{"formula": "monoclinic RhBi2(1 0 0) slab", "xc": "r2SCAN+rVV10", "WF [eV]": 4.47}
{"formula": "TiCrMnC", "sg": "P4/nmm", "case": "(001) surface", "xc": "DFT (PBEsol)", "WF [eV]": 4.14}
{"formula": "orthorhombic BaBi2O5(0 1 0) slab", "sg": "Cmcm", "xc": "r2SCAN meta-GGA", "WF [eV]": 4.65}
{"formula": "orthorhombic nickel germanide(1 0 1) slab", "case": "NSP calculation", "xc": "r2SCAN meta-GGA", "WF [eV]": 4.94}
{"formula": "MgCrAs", "sg": "P4/nmm", "case": "(001) surface", "xc": "r2SCAN meta-GGA", "WF [eV]": 2.85}
{"formula": "L21 Fe2VSi(3 3 1) slab", "xc": "r2SCAN meta-GGA", "WF [eV]": 4.06}
{"formula": "tetragonal Cr3Mn2(1 0 0) slab", "sg": "I4/mmm", "xc": "r2SCAN+rVV10", "WF [eV]": 3.82}
{"formula": "tetragonal Rh2WO6(1 0 0) slab", "sg": "P42/mnm", "xc": "r2SCAN+rVV10", "WF [eV]": 6.00}
{"formula": "hexagonal CrAs (chromium arsenide)", "sg": "P63/mmc", "case": "(10-12) surface", "xc": "r2SCAN meta-GGA", "WF [eV]": 4.62}
{"formula": "hexagonal MnPdGa(10-12) slab", "sg": "P63/mmc", "xc": "r2SCAN meta-GGA", "WF [eV]": 4.46}
{"formula": "Nb2V10Au3Hg", "sg": "Pmmm", "case": "(101) surface", "xc": "DFT (PBEsol)", "WF [eV]": 4.35}
{"formula": "orthorhombic Ti2P(2 1 0) slab", "sg": "Pnnm", "xc": "r2SCAN meta-GGA", "WF [eV]": 4.07}
{"formula": "cubic Ag2MnV3S8(1 0 0) slab", "sg": "P213", "xc": "r2SCAN+rVV10", "WF [eV]": 5.69}
{"formula": "inverse Heusler Fe2CoGe(1 1 0) slab", "xc": "r2SCAN meta-GGA", "WF [eV]": 4.63}
{"formula": "orthorhombic HfZn3(1 1 2) slab", "sg": "Cmcm", "xc": "r2SCAN meta-GGA", "WF [eV]": 4.34}
{"formula": "rhombohedral Mn2Co3(20-25) slab", "sg": "R-3m", "xc": "r2SCAN meta-GGA", "WF [eV]": 3.83}
{"formula": "hexagonal Ti2Mn3Al(11-22) slab", "sg": "P63/mmc", "case": "NSP calculation", "xc": "DFT (PBEsol)", "WF [eV]": 4.30}
{"formula": "tetragonal ScV2Pd4Sb4(1 0 2) slab", "sg": "I-42m", "xc": "r2SCAN meta-GGA", "WF [eV]": 4.49}
{"formula": "NaCdBi", "sg": "Pnma", "case": "(013) surface", "xc": "r2SCAN+rVV10", "WF [eV]": 3.91}
{"formula": "orthorhombic PrNiGe3(1 0 1) slab", "sg": "Cmmm", "case": "NSP calculation", "xc": "r2SCAN meta-GGA", "WF [eV]": 3.69}
{"formula": "Cu5AuSn2", "sg": "Pmm2", "case": "(100) surface", "xc": "r2SCAN meta-GGA", "WF [eV]": 4.60}
{"formula": "CoMnO3", "sg": "R-3", "case": "(0001) surface", "xc": "r2SCAN meta-GGA", "WF [eV]": 4.49}
{"formula": "tetragonal VMn4B3(0 0 1) slab", "sg": "I4/mcm", "xc": "r2SCAN meta-GGA", "WF [eV]": 4.55}
{"formula": "tetragonal Pd2CuHg(1 0 1) slab", "sg": "P4/mmm", "xc": "r2SCAN meta-GGA", "WF [eV]": 4.55}